Simulation summary

## gallium selenide(110) surface (No. 45)
r2SCAN+rVV10 results
remark: may be polar
γ_surf: 0.62 J/m²

## VCr3Mn(511) surface (No. 65)
DFT (r2SCAN) results
γ_surf: 2.55 J/m²

## LuCrCoSi2 (P4/nmm), (001) surface
DFT (r2SCAN) results
γ_surf: 1.91 J/m²

## KVO3 (Pbcm), (010) surface
DFT (r2SCAN) results
γ_surf: 0.33 J/m²

## LaNi6Cr7O18 (R-3), (02-21) surface
DFT (r2SCAN) results
remark: may be polar
γ_surf: 1.58 J/m²

## Mn4Ir2Zn2C(112) surface (No. 123)
DFT (r2SCAN) results
γ_surf: 1.98 J/m²

## ZnMn3O4(122) surface (No. 25)
r2SCAN+U results
γ_surf: 1.12 J/m²

## KBa2RuNb2O9(10-12) surface (No. 194)
DFT (r2SCAN) results
γ_surf: 1.17 J/m²

## Cs4LiMgFe2(CN)12(11-20) surface (No. 166)
DFT (r2SCAN) results
γ_surf: 0.37 J/m²

## VMn(111) surface (No. 221)
DFT (r2SCAN) results
γ_surf: 2.60 J/m²

## Cr6PdGa4(221) surface (No. 36)
DFT (r2SCAN) results
γ_surf: 1.70 J/m²

## RaAu2S2(102) surface (No. 141)
DFT (r2SCAN) results
γ_surf: 0.51 J/m²

## CuVO2(01-12) surface (No. 166)
DFT (r2SCAN) results
γ_surf: 0.99 J/m²

## Ta2Fe6C(100) surface (No. 139)
DFT (r2SCAN) results
γ_surf: 2.41 J/m²

## tellurium trioxide(01-15) surface (No. 167)
r2SCAN+rVV10 results
γ_surf: 1.80 J/m²

## CuZr2N3(10-17) surface (No. 166)
DFT (r2SCAN) results
γ_surf: 1.50 J/m²

## TaMnFe3Ge(21-30) surface (No. 186)
r2SCAN+rVV10 results
γ_surf: 2.63 J/m²

## NbV3Cr4Al4 (P-3m1), (01-13) surface
DFT (PBEsol) results
γ_surf: 2.50 J/m²

## Mn2IrPtAlSi(10-1) surface (No. 11)
DFT (r2SCAN) results
γ_surf: 1.61 J/m²

## Cs4Sb2IBr2Cl9 (I-4m2), (213) surface
DFT (r2SCAN) results
γ_surf: 0.11 J/m²

## CoPd3S(02-21) surface (No. 167)
DFT (r2SCAN) results
remark: perhaps lowered by a distortion
γ_surf: 1.03 J/m²

## Nb2W3Mo4(11-21) surface (No. 164)
DFT (r2SCAN) results
γ_surf: 3.43 J/m²

## Be3Zn3P4(111) surface (No. 215)
DFT (r2SCAN) results
γ_surf: 0.03 J/m²

## ThVO4(130) surface (No. 36)
DFT (r2SCAN) results
γ_surf: 1.07 J/m²

## Th3BiSb3(11-23) surface (No. 161)
r2SCAN+rVV10 results
γ_surf: 1.14 J/m²

## Fe5Co2Al7(102) surface (No. 10)
DFT (r2SCAN) results
γ_surf: 2.35 J/m²

## SmGdCrNiSi4(110) surface (No. 59)
DFT (r2SCAN) results
γ_surf: 1.56 J/m²

## bismuth phosphate(010) surface (No. 15)
DFT (r2SCAN) results
γ_surf: 0.42 J/m²

## Fe13V8O32(001) surface (No. 12)
DFT (r2SCAN) results
γ_surf: 1.06 J/m²

## ZnGaAlAs2Se(01-14) surface (No. 156)
DFT (r2SCAN) results
γ_surf: 0.68 J/m²

## Co2Rh(013) surface (No. 62)
DFT (r2SCAN) results
γ_surf: 2.42 J/m²

## copper disulfide(100) surface (No. 62)
r2SCAN+rVV10 results
γ_surf: 0.39 J/m²